First-principles data

OH-terminated amorphous HfO<sub>2</sub> (6.7 OH nm⁻²), reaction C6H13S* + H* → HexSH at a full inhibitor layer of hexanethiol (bound by HexSH + OH* → C6H13S* + H2O; 4.2 per nm²), slab cell with a surface area of 1.19 nm²; transition-state theory on HSE06-D3(BJ)//r²SCAN+rVV10 (remark: r2SCAN+rVV10 missed its lab check on layers' densities and losses; one patch of a glass that a learned potential made); Arrhenius activation energy for the forward reaction (250 °C): 0.39 eV; log10(k<sub>f</sub>/s⁻¹) at 250 °C: 9.2; decadic logarithm of the reverse reaction rate constant, k in s⁻¹, at 250 °C: 11.2; E<sub>A</sub> (Arrhenius) for volatile product desorption at 250 °C: 1.03 eV; log10[k<sub>des</sub>(product) (s⁻¹)] at 250 °C: 8.8
amorphous SiO2 with 4.1 OH per nm², reaction C6H12BO3* + H* → C6H13BO3 at a full inhibitor layer of pinacolborane (bound by HBpin + H* → BC6H12O2* + H2; 2.8 per nm²), 1.45 nm² cell; transition-state theory on ωB97M-V//r²SCAN+rVV10 (remark: r2SCAN+rVV10 missed its lab check on layers' densities and losses; one patch of a glass that a learned potential made; the reference surface relaxed to a lower form; the slab has a lower form); Arrhenius activation energy for the forward reaction (250 °C): 1.75 eV; log10(k<sub>f</sub>/s⁻¹) at 250 °C: -4.5; decadic logarithm of the reverse reaction rate constant, k in s⁻¹, at 250 °C: 8.8; E<sub>A</sub> (Arrhenius) for volatile product desorption at 250 °C: 0.68 eV; log10[k<sub>des</sub>(product) (s⁻¹)] at 250 °C: 10.6
amorphous Ta2O5 with 4.7 OH per nm², reaction C5H7O2* + H* → Hacac at a full inhibitor layer of acetylacetone (enol) (bound by Hacac + OH* → C5H7O2* + H2O; 3.1 per nm²), 1.27 nm² cell; transition-state theory on optB88-vdW//r²SCAN+rVV10 (remark: r2SCAN+rVV10 missed its lab check on layers' densities and losses; a higher saddle may lie on the way; one patch of a glass that a learned potential made; other bonds change too; the slab has a lower form); Arrhenius activation energy for the forward reaction (250 °C): 1.12 eV; log10(k<sub>f</sub>/s⁻¹) at 250 °C: 2.6
OH-terminated amorphous Al<sub>2</sub>O<sub>3</sub> (7.2 OH nm⁻²), reaction C6H13S* + H* → HexSH at a full inhibitor layer of hexanethiol (bound by HexSH + OH* → C6H13S* + H2O; 4.5 per nm²), slab cell with a surface area of 1.11 nm²; transition-state theory on rev-vdW-DF2//r²SCAN+rVV10 (remark: r2SCAN+rVV10 missed its lab check on layers' densities and losses; one patch of a glass that a learned potential made; the slab has a lower form); Arrhenius activation energy for the forward reaction (250 °C): 0.97 eV; log10(k<sub>f</sub>/s⁻¹) at 250 °C: 4.0; decadic logarithm of the reverse reaction rate constant, k in s⁻¹, at 250 °C: 6.3; E<sub>A</sub> (Arrhenius) for volatile product desorption at 250 °C: 1.38 eV; log10[k<sub>des</sub>(product) (s⁻¹)] at 250 °C: 6.0
bare Cu(111), reaction C6H13S* → C6H13* + S* at a full inhibitor layer of hexanethiol (bound by HexSH → C6H13S* + ½ H2; 6.1 per nm²), 1.48 nm² cell; transition-state theory on r²SCAN+rVV10 (remark: this method missed its lab check on layers' densities and losses); Arrhenius activation energy for the forward reaction (250 °C): 1.53 eV; log₁₀(A<sub>f</sub>/s⁻¹) at 250 °C: 13.0; log10(k<sub>f</sub>/s⁻¹) at 250 °C: -1.7; log10(r<sub>fwd</sub> / s⁻¹) per site at 250 °C, reverse reaction neglected: -1.7